{"formula": "bare Ta(110)", "case": "surface Ta atom (bonded to 2 H and 10 Ta; level with the adsorbate-free surface's top heavy atom; one of 2 alike) beside reacted AsH3 (split into As (on Ta) and 3 × H (on Ta)), coverage 0.81 per nm²", "xc": "RPBE ΔSCF on r2SCAN+rVV10 geometries", "remark": "its lab check passed, but had no case like this; other products may be lower", "Ta 4f7/2 core-level binding energy relative to EF (calibrated against one experimental peak) [eV]": 22.00, "binding energy offset of the tantalum 4f7/2 photoemission peak from the substrate's own peak [eV]": 0.44}
{"formula": "distorted cubic TaN(100) without adsorbates", "case": "surface Ta atom (bonded to H and 5 N; 0.7 Å below the adsorbate-free surface's top heavy atom) beside intact adsorbed SiHMe3, θ = 0.65 nm⁻²", "xc": "r2SCAN ΔSCF on r2SCAN+rVV10 geometries", "remark": "its lab check passed, but had no case like this; the thin slab distorts; the surface is metastable, as it has a lower form; the slab is probably too thin, so it may be 0.4 eV off; its calibration, in a metal, may not carry over; at best metastable, as a reacted form is lower", "Ta 4f7/2 core-level binding energy relative to EF (calibrated against one experimental peak) [eV]": 23.92}